Computed values

* otherwise H-covered GaN(0001), reaction OH* + H* → H2O(g) (recombinative desorption) at two neighbouring top atoms (Ga-OH and Ga-H), H on three top atoms in four, 1.05 nm² cell: r2SCAN+rVV10 ZPE correction to the barrier -0.05 eV, ZPE correction to the reaction energy, with separated products as the final state 0.00 eV
* Zn segregated at the fcc Cu Σ5 (310)[001] symmetric tilt GB, 1.24 solute atoms/nm²: r²SCAN (remark: this method missed its lab check) segregation energy at the most favorable segregation site, referenced to the lowest-energy bulk Cu site (negative means segregation is favorable) -0.18 eV
* free-standing Hf0.5Zr0.5O2 slab (parent phase: polar orthorhombic Pca21, orientation: (001), cation layers: 6), polar axis c, Hf and Zr in alternate planes, at -1.5% biaxial strain, bare, faces named by its polarization as cut: one-shot HSE06 on r2SCAN+rVV10 orbitals and geometries (remark: not checked against measurements; the film left that phase as it relaxed, and what it became depends on the search) slab excess energy over the equally strained bulk, divided by the combined area of both faces 1.260 J/m², relative energy (unstrained monoclinic P21/c bulk taken as zero) 425.2 meV per cation
* PF3 adsorbed on Ru(0001) precovered with 5.9 P per nm², 1.02 nm² cell: rev-vdW-DF2 (remark: the surface itself rearranges; an adsorbed state may be short-lived) net adsorbate charge (Bader partitioning of the electron density) -0.07 e, change in surface work function after adsorption 0.07 eV, harmonic ν_max of the adsorbate 807 cm^-1
* WZ Al0.67Sc0.33N(0001) between (0001)-oriented zirconium plates with no voltage across them, 8 cation planes thick, ordered alloy with zigzag chains of the rarer cation, hcp Zr strained to fit the film, single domain, planes counted from the interface that the polarization points away from: r2SCAN+rVV10 (remark: not checked against measurements; an interface reacted) out-of-plane polar off-centering of cations relative to anions in cation plane 1 1.73 angstrom, out-of-plane polar off-centering of cations relative to anions in cation plane 2 0.52 angstrom, out-of-plane polar off-centering of cations relative to anions in cation plane 3 0.50 angstrom, out-of-plane polar off-centering of cations relative to anions in cation plane 4 0.50 angstrom, out-of-plane polar off-centering of cations relative to anions in cation plane 5 0.51 angstrom, out-of-plane polar off-centering of cations relative to anions in cation plane 6 0.51 angstrom
* reaction Rh(cod)(Cp)* → Rh(cyclo[CCH2CH2CHCHCH2CH2CH])(Cp)* + H* on Rh(211), cod: 1,5-cyclooctadiene: harmonic transition-state theory on RPBE//rev-vdW-DF2 (remark: the reactant is unbound in this method, so this means little) log10(k1/s⁻¹), forward step, T = 200 °C 10.1, log10(k1/s⁻¹), forward step, T = 300 °C 10.7, log10(k1/s⁻¹), forward step, T = 400 °C 11.0
* Ga(iPr)3 adsorbed on hydroxylated α-Al2O3(0001), with 15.3 bridging OH per nm², coverage 0.73 per nm², intact: RPBE-D3//r2SCAN+rVV10 (remark: not checked against measurements) binding energy to the surface (negative if bound) -1.03 eV
* (22-45) symmetric tilt grain boundary about the [1-100] axis in hcp Zr: r²SCAN (remark: this method missed its lab check; may depend on the cell's size) EGB 0.6 J/m², excess volume per area, ΔV/A 0.01 angstrom